Calculated properties

A Zn atom (bonded to 5 O; 2.27 Å from the defect) at interstitial H (charge +1; as a hydroxyl; nearest metals Zn at 2.3 Å, In at 2.7 Å, In at 2.7 Å, In at 2.8 Å and Zn at 3.0 Å) in a-InGaZnO$_{4}$ obtained at a quenching rate of 3 K ps⁻¹ was studied in LAK on r2SCAN geometries (remark: such values missed their lab check; a learned potential made the glass), where its nuclear quadrupole coupling constant C_Q of ⁶⁷Zn equals -19.8 MHz.
A Zn atom (bonded to 4 O; 3.90 Å from the defect) at an O vacancy holding one H (charge +1; as H on metal; the missing O was bonded to 1 In and 3 Zn; nearest metals Zn at 2.0 Å, Zn at 2.0 Å, In at 2.4 Å, Zn at 2.4 Å and Zn at 3.2 Å) in amorphous In-Zn oxide (In:Zn = 1:3) was studied in r2SCAN meta-GGA (remark: such values missed their lab check; a learned potential made the glass; the sign means little, as η is near 1), where its nuclear quadrupole coupling constant C_Q of ⁶⁷Zn equals -16.1 MHz and its asymmetry parameter η of the electric field gradient tensor equals 0.91.
Within LAK on r2SCAN geometries, a Zn atom (bonded to 4 O at 1.91 to 2.13 Å) in non-crystalline In–Ga–Zn oxide with [In]:[Ga]:[Zn] = 1:1:4 (quenched structure 4, no defects) (remark: such values missed their lab check; a learned potential made the glass) is found to have a nuclear quadrupole coupling constant C_Q of ⁶⁷Zn of 23.7 MHz.
A Zn atom (bonded to 4 O; 3.21 Å from the defect) at interstitial H (charge -1; as H on metal; nearest metals Zn at 1.8 Å, In at 1.9 Å, Zn at 2.0 Å, Zn at 3.0 Å and In at 3.1 Å) in amorphous In-Zn mixed oxide with a molar In-to-Zn ratio of 1:1 was studied in r2SCAN meta-GGA (remark: such values missed their lab check; a learned potential made the glass; it may ionize in a larger cell; usually not the lowest form at this charge; the sign means little, as η is near 1), where its nuclear quadrupole coupling constant C_Q of ⁶⁷Zn equals 14.5 MHz and its asymmetry parameter η of the electric field gradient tensor equals 0.94.
A Zn atom (bonded to 4 O; 3.03 Å from the defect) (the lower in coupling of 2 such) at an O vacancy holding two H (charge 0; as two H on metals; the missing O was bonded to 2 Ga and 1 Zn; nearest metals Ga at 1.7 Å, Zn at 1.9 Å, Ga at 2.9 Å, Zn at 3.4 Å and Zn at 3.6 Å) in amorphous Ga-Zn mixed oxide with a molar Ga-to-Zn ratio of 1:5 was studied in HSE06 on r2SCAN geometries (remark: such values missed their lab check; a learned potential made the glass; includes a lasting rearrangement of the glass), where its nuclear quadrupole coupling constant C_Q of ⁶⁷Zn equals -22.4 MHz.
A Zn atom (bonded to 5 O; 3.24 Å from the defect) at interstitial H (charge -1; as H on metal; nearest metals Zn at 1.8 Å, In at 1.9 Å, Zn at 2.8 Å, Ga at 3.0 Å and Zn at 3.2 Å) in non-crystalline In–Ga–Zn oxide with [In]:[Ga]:[Zn] = 1:2:1 was studied in LAK on r2SCAN geometries (remark: such values missed their lab check; a learned potential made the glass; usually not the lowest form at this charge; includes a lasting rearrangement of the glass), where its nuclear quadrupole coupling constant C_Q of ⁶⁷Zn equals 19.3 MHz.
Within LAK on r2SCAN geometries, a Zn atom (bonded to 5 O; 3.69 Å from the defect) at an O vacancy holding one H (charge +1; as H on metal; the missing O was bonded to 1 In and 2 Zn; nearest metals Zn at 1.8 Å, In at 2.0 Å, Zn at 2.8 Å, Zn at 2.9 Å and Zn at 3.0 Å) in non-crystalline In–Ga–Zn oxide with [In]:[Ga]:[Zn] = 1:1:2 (remark: such values missed their lab check; a learned potential made the glass; the sign means little, as η is near 1) is found to have a nuclear quadrupole coupling constant C_Q of ⁶⁷Zn of 32.0 MHz.
A Zn atom (bonded to 4 O at 1.90 to 2.04 Å) in non-crystalline In–Ga–Zn oxide with [In]:[Ga]:[Zn] = 2:1:3 (quenched structure 2, no defects) was studied in HSE06 on r2SCAN geometries (remark: such values missed their lab check; a learned potential made the glass), where its nuclear quadrupole coupling constant C_Q of ⁶⁷Zn equals -19.0 MHz.
Within HSE06 on r2SCAN geometries, a Zn atom (bonded to 4 O; 3.71 Å from the defect) at an O vacancy holding one H (charge -1; as H on metal; the missing O was bonded to 2 In and 2 Zn; nearest metals In at 1.3 Å, In at 1.7 Å, In at 2.8 Å, Zn at 3.8 Å and Ga at 3.8 Å) in amorphous In-Ga-Zn oxide (In:Ga:Zn = 3:1:2) (remark: such values missed their lab check; a learned potential made the glass; metals trap two of the electrons, and in HSE06 such forms are almost never as stable as charge +1) is found to have a nuclear quadrupole coupling constant C_Q of ⁶⁷Zn of -30.8 MHz.
A Zn atom (bonded to 4 O at 1.97 to 2.04 Å) in non-crystalline In–Ga–Zn oxide with [In]:[Ga]:[Zn] = 5:1:6 (quenched structure 1, no defects) was studied in r2SCAN meta-GGA (remark: such values missed their lab check; a learned potential made the glass), where its nuclear quadrupole coupling constant C_Q of ⁶⁷Zn equals 11.4 MHz and its asymmetry parameter η of the electric field gradient tensor equals 0.61.
A Zn atom (bonded to 4 O; 3.53 Å from the defect) at interstitial H (charge -1; as a hydroxyl; nearest metals Zn at 2.5 Å, Zn at 2.6 Å, In at 2.7 Å, Ga at 3.0 Å and Zn at 3.0 Å) in non-crystalline In–Ga–Zn oxide with [In]:[Ga]:[Zn] = 1:3:6 was studied in LAK on r2SCAN geometries (remark: such values missed their lab check; a learned potential made the glass; it may ionize in a larger cell; metals trap two of the electrons, and in HSE06 such forms are almost never as stable as charge +1; includes a lasting rearrangement of the glass), where its nuclear quadrupole coupling constant C_Q of ⁶⁷Zn equals 33.5 MHz.
A Zn atom (bonded to 4 O; 2.52 Å from the defect) at interstitial H (charge -1; as a hydroxyl; nearest metals Zn at 2.5 Å, In at 2.6 Å, In at 2.7 Å, In at 3.4 Å and In at 3.6 Å) in amorphous In-Ga-Zn oxide (In:Ga:Zn = 10:1:1) was studied in HSE06 on r2SCAN geometries (remark: such values missed their lab check; a learned potential made the glass; it may ionize in a larger cell; metals trap two of the electrons, and in HSE06 such forms are almost never as stable as charge +1; includes a lasting rearrangement of the glass; the sign means little, as η is near 1), where its nuclear quadrupole coupling constant C_Q of ⁶⁷Zn equals -19.5 MHz.
A Zn atom (bonded to 4 O; 3.28 Å from the defect) at interstitial H (charge +1; as a hydroxyl; nearest metals Ga at 2.4 Å, Zn at 2.5 Å, Zn at 2.6 Å, Ga at 2.8 Å and Zn at 3.1 Å) in amorphous Ga-Zn mixed oxide with a molar Ga-to-Zn ratio of 1:2 was studied in HSE06 on r2SCAN geometries (remark: such values missed their lab check; a learned potential made the glass), where its nuclear quadrupole coupling constant C_Q of ⁶⁷Zn equals 28.9 MHz.
A Zn atom (bonded to 4 O; 3.65 Å from the defect) at interstitial H (charge +1; as a hydroxyl; nearest metals Zn at 2.2 Å, Zn at 2.4 Å, Ga at 2.4 Å, Zn at 2.5 Å and Zn at 2.5 Å) in non-crystalline In–Ga–Zn oxide with [In]:[Ga]:[Zn] = 1:3:2 was studied in r2SCAN meta-GGA (remark: such values missed their lab check; a learned potential made the glass), where its nuclear quadrupole coupling constant C_Q of ⁶⁷Zn equals 21.2 MHz and its asymmetry parameter η of the electric field gradient tensor equals 0.30.
A Zn atom (bonded to 4 O and 1 H; to 5 O without the defect; 2.06 Å from the defect) at an O vacancy holding one H (charge +1; as H on metal; the missing O was bonded to 2 In and 2 Zn; nearest metals Zn at 2.0 Å, Zn at 2.1 Å, In at 2.1 Å, In at 2.4 Å and Zn at 3.4 Å) in amorphous In-Zn mixed oxide with a molar In-to-Zn ratio of 1:2 was studied in LAK on r2SCAN geometries (remark: such values missed their lab check; a learned potential made the glass), where its nuclear quadrupole coupling constant C_Q of ⁶⁷Zn equals 24.9 MHz.
Within HSE06 on r2SCAN geometries, a Zn atom (bonded to 4 O at 1.92 to 2.05 Å) in amorphous Ga-Zn mixed oxide with a molar Ga-to-Zn ratio of 5:1 (quenched structure 2, no defects) (remark: such values missed their lab check; a learned potential made the glass) is found to have a nuclear quadrupole coupling constant C_Q of ⁶⁷Zn of 44.2 MHz.
A Zn atom (bonded to 5 O at 1.91 to 2.41 Å) in non-crystalline In–Ga–Zn oxide with [In]:[Ga]:[Zn] = 1:4:1 (quenched structure 1, no defects) was studied in r2SCAN with semicore states (remark: such values missed their lab check; a learned potential made the glass; the sign means little, as η is near 1), where its nuclear quadrupole coupling constant C_Q of ⁶⁷Zn equals -25.2 MHz.
Within HSE06 on r2SCAN geometries, a Zn atom (bonded to 5 O at 1.98 to 2.21 Å) in amorphous In-Zn mixed oxide with a molar In-to-Zn ratio of 1:5 (quenched structure 1, no defects) (remark: such values missed their lab check; a learned potential made the glass; the sign means little, as η is near 1) is found to have a nuclear quadrupole coupling constant C_Q of ⁶⁷Zn of -21.0 MHz.
Within LAK on r2SCAN geometries, a Zn atom (bonded to 5 O; 2.55 Å from the defect) at interstitial H (charge +1; as a hydroxyl; nearest metals Ga at 2.4 Å, Zn at 2.5 Å, Ga at 2.5 Å, Ga at 2.8 Å and In at 2.9 Å) in amorphous In-Ga-Zn oxide (In:Ga:Zn = 2:2:1) (remark: such values missed their lab check; a learned potential made the glass; includes a lasting rearrangement of the glass) is found to have a nuclear quadrupole coupling constant C_Q of ⁶⁷Zn of 15.5 MHz.
A Zn atom (bonded to 4 O; 1.97 Å from the defect) at an O vacancy (charge 0; the missing O was bonded to 2 Ga and 1 Zn; nearest metals Ga at 1.4 Å, Ga at 1.7 Å, Zn at 2.0 Å, Zn at 3.0 Å and In at 3.2 Å) in non-crystalline In–Ga–Zn oxide with [In]:[Ga]:[Zn] = 2:1:2 was studied in HSE06 on r2SCAN geometries (remark: such values missed their lab check; a learned potential made the glass), where its nuclear quadrupole coupling constant C_Q of ⁶⁷Zn equals 17.7 MHz.
A Zn atom (bonded to 5 O; 3.12 Å from the defect) at an O vacancy (charge +2; the missing O was bonded to 2 In and 2 Ga; nearest metals In at 2.2 Å, In at 2.5 Å, Ga at 2.5 Å, Ga at 2.6 Å and In at 3.0 Å) in non-crystalline In–Ga–Zn oxide with [In]:[Ga]:[Zn] = 2:1:1 was studied in HSE06 on r2SCAN geometries (remark: such values missed their lab check; a learned potential made the glass; includes a lasting rearrangement of the glass), where its nuclear quadrupole coupling constant C_Q of ⁶⁷Zn equals -19.9 MHz.
A Zn atom (bonded to 5 O; to 4 O without the defect; 3.67 Å from the defect) at interstitial H (charge +1; as a hydroxyl; nearest metals Zn at 2.5 Å, Zn at 2.7 Å, Zn at 2.8 Å, In at 2.9 Å and Ga at 3.6 Å) in amorphous In-Ga-Zn oxide (In:Ga:Zn = 4:2:3) was studied in HSE06 on r2SCAN geometries (remark: such values missed their lab check; a learned potential made the glass), where its nuclear quadrupole coupling constant C_Q of ⁶⁷Zn equals -26.1 MHz.
A Zn atom (neighbours O at 2.04, 2.08, 2.11 and 2.13 Å; H at 1.67 Å; nearest metal Zn at 2.92 Å; 1.67 Å from the defect) at interstitial H (charge -1; as H on metal; nearest metals Zn at 1.7 Å, In at 1.9 Å, In at 3.0 Å, In at 3.3 Å and Ga at 3.4 Å) in non-crystalline In–Ga–Zn oxide with [In]:[Ga]:[Zn] = 3:1:1 was studied in r2SCAN meta-GGA (remark: such values missed their lab check; a learned potential made the glass; usually not the lowest form at this charge), where its nuclear quadrupole coupling constant C_Q of ⁶⁷Zn equals 18.8 MHz and its asymmetry parameter η of the electric field gradient tensor equals 0.79.
Within LAK on r2SCAN geometries, a Zn atom (bonded to 5 O; 3.93 Å from the defect) at an O vacancy (charge +2; the missing O was bonded to 2 Ga and 1 Zn; nearest metals Zn at 2.7 Å, Ga at 2.7 Å, Ga at 3.1 Å, Zn at 3.7 Å and Ga at 3.8 Å) in amorphous Ga-Zn mixed oxide with a molar Ga-to-Zn ratio of 1:1 (remark: such values missed their lab check; a learned potential made the glass) is found to have a nuclear quadrupole coupling constant C_Q of ⁶⁷Zn of -27.0 MHz.